ferroelectric o-phase (Pca21) Hf$_{0.5}$Zr$_{0.5}$O$_{2}$ (001) layer between two grounded O-terminated IrO$_{2}$ (100) contacts, 8 cation planes thick, ordered alloy, rutile IrO2 strained to fit the film, abrupt single-domain model, polarization counted from cubic fluorite, with 1/2 O added and 1/2 H added for each outermost cation at its top interface, polarized toward the top interface by PBEsol with a finer k-mesh on r²SCAN+rVV10 geometries (remark: the same calculation in HSE06 missed its lab check; sensitive to spin) => electron Schottky barrier height with polarization pointing away from the interface 3.10 eV, electron barrier Φ$_{e}$ at the interface with positive bound polarization charge 3.23 eV, Schottky barrier for holes Φ$_{Bp}$ (P away from the contact) 0.96 eV, hole barrier height for polarization directed toward the interface 0.83 eV
BaF$_{2}$ (111) surface, reaction Ba* + 2 F* + TMEDA(g) → Ba vacancy + BaF2(TMEDA)(g) (TMEDA = tetramethylethylenediamine) at a top Ba atom (originally bonded to 7 F), surface unit cell of 1.48 nm² by r²SCAN+rVV10 (remark: not checked against measurements) => ΔE$_{overall}$ per atom removed 4.73 eV
aqueous conversion of [CrO3(C2H4O2)] (tetrahedral, singlet, ligand bound by 1 carboxyl O, protonated at carboxyl O) to [CrO2(C2H3O2)(OH)] (trigonal bipyramidal, singlet, ligand bound by 2 carboxyl O), balanced by liquid water; ligand, in any protonation state: acetate by ωB97M-V/SMD//B3LYP-D4 with no outer waters (remark: not checked against measurements) => standard free energy change ΔG° at 25 °C 11.1 kJ/mol
clean Ge(100)-p(2×2) buckled-dimer surface after addition of 3.1 F atoms per nm², recoil ejection of GeF from the surface, COM kick to GeF along the outward normal, 3 Ge-Ge bonds to slab, group's Ge at depth 1.67 Å from topmost atom, A$_{cell}$ = 1.28 nm², T = 0 K by PBEsol on r²SCAN geometries (remark: the same calculation in r2SCAN missed its lab check on differences between elements' cohesive energies) => energy to remove a neutral GeF fragment to infinity without any relaxation 4.40 eV
diffusion of the interstitial N along the coincidence interface of Al3Sc(111) with two sheets of graphene, 3:16 interface supercell, layers twisted by 30°, graphene lattice strained 1.8% and 1.8% by rev-vdW-DF2 (remark: the same calculation in r2SCAN missed its lab check; an idealized interface) => defect segregation energy, E$_{seg}$, from the Al$_{3}$Sc bulk to the boundary (negative for attraction) -0.61 eV
Mo-substituted TiSi(210) (one Si replaced in the terminating Si/Ti plane), a > c > b by r²SCAN+rVV10 on rescaled rev-vdW-DF2 geometries (remark: the same calculation in rev-vdW-DF2 missed its lab check on pure metals) => Mo_Si defect formation energy with chemical potentials from solid Mo and solid Si 3.08 eV, energy change on moving the impurity to this site from an equivalent site 5.0 Å below the surface 0.08 eV
reaction Pt(MeCp)(CH3)3(g) + 9 NH3(g) → Pt(s) + 9 HCN(g) + 17 H2(g) by ωB97M-V with measured sublimation enthalpies (remark: this method missed its lab check) => enthalpy change of the reaction at 298 K 15.55 eV
non-crystalline In–Ga–Zn oxide with [In]:[Ga]:[Zn] = 2:3:1, Ga atom (bonded to 4 O; 3.30 Å from the defect) at an O vacancy with one H 3.0 Å away (charge -1; as H on metal; the missing O was bonded to 2 Ga and 1 Zn; the metals nearest to the vacant site are Zn at 1.8 Å, In at 2.0 Å, In at 2.5 Å, Ga at 3.3 Å and Ga at 3.5 Å) by HSE06 on r²SCAN geometries (remark: such values missed their lab check; a learned potential made the glass; metals trap two of the electrons, and in HSE06 such forms are almost never as stable as charge +1; includes a lasting rearrangement of the glass) => nuclear quadrupole coupling constant C_Q of ⁷¹Ga 21.1 MHz
Cu (Fm-3m, no. 225), ordered Bi-for-Cu substitution (1 per 16 Cu sites), neutral Cu$_{15}$Bi cell of space group Im-3m, uniaxial tension along [110], other stress components relaxed by RPBE => tensile Cauchy stress σ at a strain of 8.8% 2.76 GPa, tensile Cauchy stress σ at a strain of 10% 2.32 GPa
bare Mo(110), N atom (bonded to O and Co, and to 3 Mo of the surface) of intact adsorbed Co(CO)3(NO), coverage 0.89 per nm² by PBEsol ΔSCF on r²SCAN+rVV10 geometries (remark: its lab check passed, but had no case like this) => N 1s BE (vs. E$_{F}$, one-point calibration to experiment) 399.21 eV
amorphous InGaZnO$_{4}$ quenched at 3 K/ps, O atom (of a hydroxyl; neighbours Zn at 2.00 Å (which has 3 O), In at 2.08 Å (6 O); H at 0.967 Å; 0.97 Å from the defect) at interstitial H (charge -1; as a hydroxyl; nearest metals Zn at 2.5 Å, In at 2.5 Å, Zn at 2.5 Å, In at 2.6 Å and Zn at 2.6 Å) by LAK ΔSCF on r²SCAN geometries (remark: a learned potential made the glass; it may ionize in a larger cell; metals trap two of the electrons, and in HSE06 such forms are almost never as stable as charge +1; includes a lasting rearrangement of the glass; without the cell's charged background, about 0.2 eV higher per unit of positive charge) => ΔBE(O 1s) relative to the O mean in the defect-free film 0.70 eV
wurtzite AlN, complex of a Si dopant on an Al site and a Ca dopant on an Al site, charge +1, spin 1/2, about C1 symmetry, nucleus: N with 4 Al at 1.86 to 1.90 Å, 2.79 Å from the atom with the most spin by DD-PBE0 on HSE06 geometries => isotropic ¹⁴N hfcc 3.56 MHz, ¹⁴N dipolar HFCC A$_{dip}$ (A∥ = A$_{iso}$ + 2A_dip) 3.19 MHz, C$_{Q}$(¹⁴N) 0.10 MHz, spin density integrated over the atom's Voronoi cell 0.055 electrons
SiH$_{2}$Cl$_{2}$(ad) → SiHCl$_{2}$(ad) + H(ad) on Co/Si-terminated CoSi(100) precovered with CH$_{2}$CHCH$_{2}$ at 3.4 × 10¹⁴ cm⁻², 1.17 nm² surface supercell by harmonic transition-state theory on RPBE//rev-vdW-DF2 (remark: the layer rearranges into a higher form than its reference, and a lower one may exist; an adsorbed state may be short-lived; it may split as it lands; the reactant is unbound in this method, so this means little) => log10 of the forward rate constant in s⁻¹ at 200 °C 11.6, log10 of the forward rate constant in s⁻¹ at 300 °C 11.9, log10 of the forward rate constant in s⁻¹ at 400 °C 12.2
adsorbate-free 4H-SiC(11-20) surface, C atom (bonded to H and 2 C, and to C of the surface) of intact adsorbed aniline, coverage = 0.93/nm2 by PBEsol ΔSCF on r²SCAN+rVV10 geometries (remark: not checked against measurements) => core-level C 1s binding-energy shift (relative to C bonded to H and 2 C in gaseous aniline, 1.39 and 1.39 Å from its heavy neighbours) 0.69 eV
dissociation of adsorbed Ir(cod) into adsorbed Ir and adsorbed cod on iridium(100), cod: 1,5-cyclooctadiene by RPBE//rev-vdW-DF2 (remark: this method puts whole depositions too far uphill) => reaction energy for separately adsorbed reactants and products 1.15 eV
amorphous oxide of Ga and Zn in the atomic ratio 1:2, O atom (bonded to 3 Ga; 3.81 Å from the defect) at interstitial H (charge -1; as a hydroxyl; nearest metals Ga at 2.5 Å, Zn at 2.6 Å, Zn at 2.7 Å, Zn at 2.8 Å and Ga at 2.8 Å) by r2SCAN (remark: such values missed their lab check; a learned potential made the glass; metals trap two of the electrons, and in HSE06 such forms are almost never as stable as charge +1) => ¹⁷O quadrupolar coupling constant C_Q 5.84 MHz, electric-field-gradient (EFG) asymmetry η 0.56
otherwise clean GaN(10-10), strained by +1.5% in its plane, reaction H* + H* → H2(g) (recombinative desorption) at two bonded surface atoms (Ga-H and N-H), 1.35 nm² cell by ωB97M-V//r²SCAN+rVV10 (remark: not checked against measurements) => energy change of reaction, final state = separated products 1.99 eV, ΔE$_{rxn}$ (adsorbed products, before desorption) 1.82 eV, desorption energy of the gas-phase product 0.17 eV
diamond cubic Si, complex of interstitial Cr and substitutional Au, charge +1, spin 1, about C3v symmetry, nucleus: Si with 4 Si at 2.34 to 2.35 Å, 4.82 Å from the atom with the most spin, mean of 3 alike by PBEsol on HSE06 geometries (remark: may be spin-contaminated; the isotropic part lacks core polarization) => isotropic part of the ²⁹Si hyperfine tensor -11.2 MHz, silicon-29 dipolar hyperfine coupling constant (A∥ − A$_{iso}$)/2 -0.76 MHz
neutral hydrolysis of the Nb–N bond of NbO(OH)2-NHNbO(OH)2 (a model cluster for the oxidized niobium nitride surface) in water, microsolvated by 3 additional waters, hydrolysis in pure water by ωB97M-V/C-PCM//B3LYP-D4 (remark: this method missed its lab check; includes the metal's uptake of water; the metal may hold too few waters; forms with a further bridge, which can be much lower, were left out) => Gibbs free energy of the reactant complex relative to the separated reactants at 25 °C -107.9 kJ/mol, activation free energy ΔG‡ for breaking the Nb-N bond at 25 °C (referenced to infinitely separated reactants) -76.8 kJ/mol, ΔG of the product complex vs. separated reactants (25 °C) -152.6 kJ/mol
theta-Al$_{2}$O$_{3}$, complex of a Hf dopant on an Al site and a Hf dopant on an Al site, global-minimum configuration found for each charge state by r2SCAN (remark: the pair may not be bound; not checked against measurements) => relaxation volume ΔV$_{rel}$ of the +2 charge state, Fermi energy at the valence band edge 21.5 Å3, defect relaxation volume in charge state +2 at E$_{F}$ = E$_{CBM}$ 35.8 Å3, strain derivative of the defect formation energy, dE_f/dε, for biaxial tension in the (001) plane, q = +2, E$_{F}$ at the VBM -440 meV/%, dE^f/dε under [100] uniaxial tension, charge state +2, E$_{F}$ = E$_{V}$ -91 meV/%
aqueous-phase rupture of the Si–H bond of SiF$_{3}$-H by the HF$_{2}$⁻ anion, with the NH$_{4}$⁺ cation, extra explicit H2O: 3, etchant: 1 mol/L, preassociated, mechanism: associative by ωB97M-V/SMD//B3LYP-D4 (remark: this method missed its lab check) => relative electronic energy of the pre-reactive complex (separated reactants set to zero) -21.5 kJ/mol, electronic energy change from the separated reactants to the first intermediate (adduct) -39.6 kJ/mol, ΔE‡_elec (separated reactants → TS2, Si–F bond formation) -37.1 kJ/mol, electronic energy ΔE of intermediate 2 (adduct) referenced to the free reactants -74.0 kJ/mol, electronic energy of the third transition state (Si–O bond breaking with hydrogen transfer) with respect to the isolated reactants -61.7 kJ/mol, third-intermediate (adduct) electronic energy relative to the reactants at infinite separation -75.0 kJ/mol
Pd$_{2}$Si (palladium silicide) (P-62m, no. 189), Ru dopant on a Si site, energetically preferred site among the inequivalent ones by r2SCAN => Ru Bader charge 0.07 e, atomic magnetic moment of ruthenium 1.78 μB, V$_{rel}$ 10.8 Å3, minimum Ru-Pd distance 2.54 angstrom, minimum Ru-Si distance 2.55 angstrom
NaTaO$_{3}$ perovskite, (110) film, biaxial ε$_{∥}$ = -2%, SG Pnma, pc axes a ≤ b, monodomain, 0 K, const. strain by r²SCAN+rVV10 with PBEsol's Born charges and ε∞ (remark: this method missed its lab check; the soft mode is very sensitive to the pseudopotentials) => large-signal ε$_{r}$ (E ⊥ film plane, ±1 MV/cm) 136, out-of-plane polarization change ΔP$_{⊥}$ under an applied field of 1 MV/cm 11.93 μC/cm², out-of-plane W$_{st}$ at 1 MV/cm 5.49 J/cm³
rutile SnO2 (P42/mnm), Pt on Sn's site, charge +1, spin 1/2, about D2h symmetry, nucleus: O with 1 Pt at 1.94 Å and 2 Sn at 2.16 Å, 1.94 Å from the atom with the most spin, mean of 2 alike by r²SCAN on HSE06 geometries => ¹⁷O quadrupolar coupling constant C$_{Q}$ -5.78 MHz, spin density integrated over the atom's Voronoi cell 0.187 electrons